First-principles data

compound & case & method & remark & (+1/0) charge transition level above the a-HfO2 VBM [eV] \\
\hline
a-HfO2/a-Al2O3 interface with a nearby oxygen vacancy & mixed Al/Hf coordination (1 Al, 2 Hf), 1.7 Å inside a-HfO2 from interface 2 & TASK & one site in one model; the glass itself may hold the carrier; includes a wider rearrangement of the stack; the carrier is trapped on other atoms nearby; not converged with the cell's size; the same calculation in HSE06 missed its lab check & 4.80 \\
interstitial hydrogen near the interface between amorphous HfO2 and the underlying amorphous SiO2 & amorphous HfO2 layer, 5.5 Å away from interface 2, bonded to 1 oxygen when the charge is +2 and to 3 hafnium when it is -1 & HISS & one site in one model; a metastable level in HSE06; the glass itself may hold the carrier; the H stays a proton, with its electrons on the stack's own atoms; the same calculation in HSE06 missed its lab check & 5.94 \\